When tin dioxide (100) (P42/mnm) on a lutetium orthovanadate (110) (I41/amd) substrate, fit 2 is calculated with r²SCAN+rVV10, the W_sep is 1.54 J/m2, the shortest film–substrate distance is 2.12 Å and the interfacial dipole energy is 0.539 eV.
We ran r²SCAN+rVV10 on hafnium digermanide (001) (Cmcm) on a zinc fluoride (100) (P42/mnm) substrate (remark: this method failed a lab check: work of separation) and found that its W_sep is 1.13 J/m2.
We ran r²SCAN+rVV10 on Fm-3m HfN(100) on P-4m2 AlInP2(112) [zincblende (110)] (remark: this method failed a lab check: work of separation) and found that its W_sep is 1.65 J/m2.
When sodium chloride (100) (Fm-3m) on a tin dioxide (100) (P42/mnm) substrate, fit 2 is calculated with r²SCAN+rVV10, the W_sep is 0.356 J/m2, the shortest film–substrate distance is 2.30 Å and the interfacial dipole energy is -1.17 eV.
We ran r²SCAN+rVV10 on aluminum(111) (Fm-3m) on an aluminum nitride (11-20) (P63mc) substrate (remark: this method failed a lab check: work of separation) and found that its W_sep is 1.93 J/m2.
When molybdenum diselenide (0001) (P63/mmc) on a Bi2OS2(001) (P4/nmm) substrate is calculated with r²SCAN+rVV10, the W_sep is 0.366 J/m2, the shortest film–substrate distance is 3.68 Å and the interfacial dipole energy is 0.0252 eV.
When holmium(10-10) (P63/mmc) on an aluminum nitride (11-20) (P63mc) substrate, fit 4 is calculated with r²SCAN+rVV10 (remark: this method failed a lab check: work of separation), the W_sep is 2.33 J/m2.
When copper aluminum oxide (01-12) (R-3m) on a barium magnesium niobate (10-12) (P-3m1) substrate is calculated with r²SCAN+rVV10, the W_sep is 1.25 J/m2, the shortest film–substrate distance is 1.88 Å and the interfacial dipole energy is 0.759 eV.
When a cobalt aluminide (110) coating on Sr-terminated strontium zirconate (101) is calculated with r²SCAN+rVV10 (remark: this method failed a lab check: a work of adhesion's change between two substrates), the W_sep is 1.39 J/m2, the work of adhesion Wad (at most 2γ_metal) is 1.39 J/m2 and the wetting angle is 119 deg.
We ran r²SCAN+rVV10 on rubidium iodide (110) (Fm-3m) on an indium antimonide (110) (F-43m) substrate and found that its W_sep is 0.205 J/m2, its shortest film–substrate distance is 3.02 Å and its interfacial dipole energy is -0.686 eV.
We ran r²SCAN+rVV10 on zirconium(10-11) (P63/mmc) on a vanadium(110) (Im-3m) substrate and found that its W_sep is 4.04 J/m2, its shortest film–substrate distance is 2.57 Å and its contact potential difference is -1.08 eV.
When PdHg(101) (P4/mmm) on an indium fluoride (01-12) (R-3c) substrate, fit 3 is calculated with r²SCAN+rVV10 (remark: this method failed a lab check: work of separation), the W_sep is 0.408 J/m2.